DFT results

* EuCu3Fe4O12 (Im-3): r²SCAN+U avg. Bader charge (Eu) 2.07 e, avg. Bader charge (Cu) 1.28 e, avg. Bader charge (Fe) 1.93 e, avg. Bader charge (O) -1.13 e